Calculations on YAuO2 (P63/mmc) with r2SCAN yield an electron mass m* in the basal (ab) plane of 0.40 m₀ and an electron effective mass along c of 0.87 m₀. With r2SCAN, we obtain for Y3CoCu (C2/m) an Y 4d orbital occupancy per atom of 2.1, a mean energy of the filled yttrium 4d states measured from the Fermi level of -1.52 eV, a Co 3d orbital occupancy per atom of 7.9, a mean energy of the filled cobalt 3d states measured from the Fermi level of -1.85 eV, a Cu 3d orbital occupancy per atom of 9.7 and a mean energy of the filled copper 3d states measured from the Fermi level of -3.34 eV.